Computed values

Calculations on Ti2InN in P63/mmc with DFT (r2SCAN) yield a bulk modulus B_0 of 151 GPa.

Calculations on CaV4O6 in P21/m with r2SCAN+U yield a bulk modulus B_0 of 175 GPa.

Calculations on PtNi3Si4 in Pm with DFT (r2SCAN) yield a bulk modulus B_0 of 183 GPa.

With DFT (r2SCAN), we obtain for BeHf6N4 in C2/m a bulk modulus B_0 of 207 GPa.

With DFT (r2SCAN), we obtain for Pd4DyP2 in P42/mnm a bulk modulus B_0 of 157 GPa.

Calculations on CaSi2O5 in P-1 with r2SCAN+rVV10 yield a bulk modulus B_0 of 138 GPa. When CaSi2O5 (titanite structure, A2/a, C2/c) is measured, the bulk modulus is 178.2 GPa (isothermal, high-pressure phase, K' fixed at 4, high-pressure X-ray diffraction).

With DFT (r2SCAN), we obtain for Ru5MgSc6 in Immm a bulk modulus B_0 of 128 GPa.

Calculations on HfCa2O4 in Pbam with DFT (r2SCAN) yield a bulk modulus B_0 of 137 GPa.